First-principles data

At the HSE06 level, interstitial O near the interface of amorphous HfO2 on amorphous SiO2 (5.0 Å into the amorphous SiO2 from interface 1, bonded to 1 O + 1 Si at charge 0, bonded to 2 Si at charge -2, Fermi level at the VBM of amorphous HfO2, against O2 molecules) (remark: one site in one model; not checked against measurements) shows a defect formation energy E_f for q = 0 of 1.28 eV, a defect formation energy E_f for q = -1 of 4.82 eV and a defect formation energy E_f for q = -2 of 8.32 eV.
At the r2SCAN level, Hf on Ga's site near the interface of amorphous HfO2 on amorphous InGa3Zn2O8 (1.3 Å into the amorphous InGa3Zn2O8 from interface 1, at a site bonded to 5 O, Fermi level at the VBM of amorphous InGa3Zn2O8, against hcp Hf and α-Ga) (remark: one site in one model; includes a wider rearrangement of the stack; not converged with the cell's size; not checked against measurements) shows a defect formation energy E_f for q = +1 of -6.97 eV.
According to r2SCAN, Al vacancy close to the Al0.25Ga0.75N(0001)/Al2O3 interface (0.8 Å into the Al0.25Ga0.75N from interface 1, the Ga face, (0001), of Al0.25Ga0.75N against Al2O3, at a site bonded to 3 N + 1 O, Fermi level at the VBM of Al0.25Ga0.75N, against fcc Al) (remark: one site in one model; the defect moves or rebonds away from this site; includes a wider rearrangement of the stack; not converged with the cell's size; not checked against measurements) has a defect formation energy E_f for q = +4 of 6.03 eV and a defect formation energy E_f for q = +3 of 5.68 eV.
According to HISS, a silicon monovacancy near the interface of Al2O3 with the (001) face of silicon (8.6 Å into the Si from interface 1, the upper (001) face of Si against Al2O3, at a site bonded to 4 Si, Fermi level at the VBM of Si, against Si) (remark: one site in one model; a nearby site is lower; a lower state of another sort isn't counted; not checked against measurements) has a defect formation energy E_f for q = +2 of 4.33 eV, a defect formation energy E_f for q = +1 of 4.15 eV and a defect formation energy E_f for q = 0 of 4.66 eV.
According to optB88-vdW//rev-vdW-DF2, CCHCHCHCHC adsorbed on Ir(111) precovered with 3.9 N per nm² (1.03 nm² cell) (remark: the same calculation in rev-vdW-DF2 missed its lab check on clean surfaces; the layer rearranges into a higher form than its reference, and a lower one may exist) has a formation energy relative to CH4(g) and H2(g) of 6.51 eV and a change in E_ads with respect to the pristine surface (positive = less strongly bound) of 0.98 eV.
At the r2SCAN level, the O-site F dopant in amorphous InGaZnO (In/Ga/Zn = 1/3/2) (at an O site originally bonded to Ga at 1.85 Å, Ga at 1.87 Å, Ga at 1.89 Å, Fermi level at the conduction band minimum, against ½F2 and ½O2) (remark: a learned potential made the glass; not checked against measurements; one site in one model) shows an E^f (q = +1) of 0.50 eV.
According to r2SCAN+rVV10//rev-vdW-DF2, CH3N(CH2)CH2CH2N(CH3)CH3 on Co/Si-terminated CoSi2(110) (remark: the same calculation in rev-vdW-DF2 missed its lab check) has a formation energy referenced to gas-phase CH4, NH3 and H2 of 4.99 eV.
According to HSE06, interstitial O near the interface of SiO2 on the polar faces of Al0.25Ga0.75N (0.3 Å into the amorphous SiO2 from interface 2, the N face, (000-1), of Al0.25Ga0.75N against SiO2, bonded to 1 Ga + 1 O + 1 Si at charge +2, bonded to 1 Ga + 1 Si at charge -2, Fermi level at the VBM of Al0.25Ga0.75N, against O2 molecules) (remark: one site in one model; its depth differs with its charge; not checked against measurements) has a defect formation energy E_f for q = -1 of 3.64 eV.
According to rev-vdW-DF2, SiH3SiHSiH3 adsorbed on Si-terminated C54-TiSi2(111) precovered with 15.4 F per nm² (1.36 nm² cell) (remark: this method missed its lab check on clean surfaces; the surface itself rearranges; the layer rearranges into a lower form than its reference; the layer has a lower arrangement that the search missed; may include a further rebuilding of the surface) has a formation energy relative to SiH4(g) and H2(g) of 0.29 eV and a change in E_ads with respect to the pristine surface (positive = less strongly bound) of 1.02 eV.
At the r2SCAN+rVV10//rev-vdW-DF2 level, SiH3SiHSiH3* on Ni/Si-terminated NiSi(111) precovered with 6.9 Cl*/nm² (1.16 nm² cell) (remark: the same calculation in rev-vdW-DF2 missed its lab check on clean surfaces) shows a formation energy relative to SiH4(g) and H2(g) of -0.56 eV and a change in E_ads with respect to the pristine surface (positive = less strongly bound) of 0.67 eV.
According to HSE06, a vacancy on the P site near the interface of Al2O3 and In-terminated InP (001) (8.0 Å into the InP from interface 1, the upper cation-terminated (001) face of InP against Al2O3, at a site bonded to 4 In, Fermi level at the VBM of InP, against black P) (remark: one site in one model; not checked against measurements) has a defect formation energy E_f for q = +1 of 1.92 eV, a defect formation energy E_f for q = 0 of 3.03 eV and a defect formation energy E_f for q = -1 of 4.02 eV.
According to RPBE//rev-vdW-DF2, atomic H on Co–Si-terminated CoSi(100) in the presence of 3.4 adsorbed CH2CHCH2 per nm² (1.17 nm² cell) (remark: the same calculation in rev-vdW-DF2 missed its lab check on clean surfaces) has a ΔE_f (vs. H2(g)) of -0.01 eV and a change in E_ads with respect to the pristine surface (positive = less strongly bound) of 0.10 eV.
According to rev-vdW-DF2, SiH2I adsorbed on Si-terminated Mo3Si(110) precovered with 14.8 F per nm² (1.35 nm² cell) (remark: this method missed its lab check on clean surfaces; the surface itself rearranges; the layer rearranges into a lower form than its reference; the layer has a lower arrangement that the search missed; may include a further rebuilding of the surface) has a formation energy referenced to gas-phase SiH4, HI and H2 of -0.60 eV.
At the rev-vdW-DF2 level, atomic N on Al–Co-terminated CoAl(110) in the presence of 6.6 adsorbed Al(CH3) per nm² (0.91 nm² cell) (remark: this method missed its lab check on clean surfaces) shows a formation energy relative to NH3(g) and H2(g) of 0.93 eV and a change in E_ads with respect to the pristine surface (positive = less strongly bound) of 0.89 eV.
According to r2SCAN, substitutional N on an O site near the amorphous Al2O3/amorphous InGaZnO4 interface (5.2 Å into the amorphous Al2O3 from interface 2, at a site bonded to 3 Al, Fermi level at the VBM of amorphous InGaZnO4, against N2 molecules and O2 molecules) (remark: one site in one model; not checked against measurements) has a defect formation energy E_f for q = 0 of 5.66 eV and a defect formation energy E_f for q = -1 of 7.48 eV.
At the optB88-vdW//rev-vdW-DF2 level, atomic Si adsorbed on Si-terminated tetragonal WSi2(112) precovered with 14.5 Si per nm² (1.24 nm² cell) (remark: the same calculation in rev-vdW-DF2 missed its lab check on clean surfaces; the search may have missed a lower arrangement of the layer) shows a formation energy relative to SiH4(g) and H2(g) of -0.09 eV and a change in E_ads with respect to the pristine surface (positive = less strongly bound) of -0.10 eV.